Simulation summary

formula & symmetry & case & functional & remark & surface energy [J/m2] \\
\hline
Pt2Pd2Ni5 & C2/m & (100) surface, 10.4 Å film & HSE06 & doubtful: it includes the strain energy of another functional's geometry & 1.77 \\
tetragonal Ti$_5$WZn$_2$(100) slab & I4/mmm & 11.3-Å-thick slab & HSE06 & doubtful: it includes the strain energy of another functional's geometry & 2.17 \\
tetragonal MgPd$_5$Zn$_2$(100) slab & I4/mmm & 4.1-Å-thick slab & PBEsol & - & 1.58 \\
rhombohedral CdHg$_3$Se$_2$Te$_2$(11$\bar{2}$0) slab & R3m & 6.7-Å-thick slab & LDA & doubtful: it includes the strain energy of another functional's geometry & 0.29 \\
Sr3Cr2O8 & C2 & (100) surface, 12.9 Å film & PET-OMat-S (machine-learned potential) & - & 0.57 \\
tetragonal CoNbTi$_2$(110) slab & P4/mmm & 6.4-Å-thick slab & LDA & doubtful: it includes the strain energy of another functional's geometry & 2.46 \\
rhombohedral Ru(11$\bar{2}$0) slab & R$\bar{3}$m & 6.7-Å-thick slab & PBEsol & - & 3.63 \\
trigonal KRhSe$_2$(10$\bar{1}$0) slab & P$\bar{3}$m1 & 9.9-Å-thick slab & WC & doubtful: it includes the strain energy of another functional's geometry & 0.61 \\